First-principles data

Task: estimate the LDA result for a (11-20) slab of hexagonal ordered Ta0.5Nb0.5C (P-6m2) (7.3 Å film).
Answer: γ_surf 2.71 J/m^2

Q: What does r²SCAN give for Sb incorporated on the Zn sublattice (SbZn) (next to 1 Se and 3 Te) in rhombohedral ordered ZnSe0.5Te0.5 (R3m) (1 in 14)?
A: The total spin moment per cell is 0.926 Bohr magnetons and the largest local spin magnetic moment μ_spin is 0.222 Bohr magnetons.

Task: estimate the GGA-PBE result for rhombohedral Zr5Al2C3 (R-3m).
Answer: density of electronic states g(E) within roughly 0.4 eV on either side of the Fermi level 0.343 states/eV per atom

In the lab, undoped NbS2Cl2 (C2/m) shows a band gap of 1.89 eV (single crystal, 298 K, indirect, optical absorption).
Task: estimate the HSE06@PBE result for a neutral vacancy on the Cl sublattice (VCl) in monoclinic NbS2Cl2 (C2/m) (30-atom cell) (remark: doubtful).
Answer: theoretical largest energy gap near the Fermi level 1.200 eV

Q: What does GGA-PBEsol give for ScCrFeCoO6 (R3)?
A: The Hill shear modulus is 85.09 GPa, the Hill Young's modulus EH is 225.9 GPa, the single-crystal elastic constant C11 is 353.9 GPa, the single-crystal elastic constant C12 is 192.0 GPa, the single-crystal elastic constant C13 is 162.3 GPa and the single-crystal elastic constant C33 is 261.2 GPa.

Q: What does MACE-MPA-0 (machine-learned potential) give for a neutral vacancy on the Ga sublattice (VGa) (site 1 of 2) in trigonal ordered Ga0.5Al0.5N (P3m1) (32-atom cell, from the pure elements)?
A: The ΔEf is 6.68 eV.

Q: What does r²SCAN give for a neutral W-on-Hf antisite (3-fold site) in Hf2W2AlC3 (P-3m1) (48-atom cell)?
A: The density of electronic states g(E) within roughly 0.4 eV on either side of the Fermi level is 0.343 states/eV per atom.

Q: What does GGA-PBEsol give for Ag incorporated on the Cd sublattice (AgCd) in monoclinic ordered CdAs0.5P1.5 (C2) (1 in 8)?
A: The unit-cell parameter a is 8.945 Å, the b is 7.617 Å, the cell parameter along the c axis is 4.473 Å, the average bond length at the dopant site (4 nearest neighbors) is 2.547 Å and the ΔV_atom/V_atom is -1.009 %.

Task: estimate the AM05 result for cubic Nb3W (Fm-3m).
Answer: bulk modulus K 215 GPa

Task: estimate the HSE06@PBE result for a (100) slab of rutile MgF2 (P4_2/mnm) (11.6 Å film).
Answer: conduction band minimum below the vacuum level 2.60 eV

Q: What does PET-MAD-S 1.6+D3(BJ) (machine-learned potential) give for an atomically thin sheet of rhombohedral WSTe (R3m) (2 layers)?
A: The energy of cleavage is 0.53 J/m^2.

Experiment gives Bi (rhombohedral, R-3m) a work function of 4.34 eV.
Q: What does PBE+D3(BJ) give for the (0001) surface of rhombohedral Bi (R-3m) (15.5 Å film)?
A: The work function φ is 4.06 eV.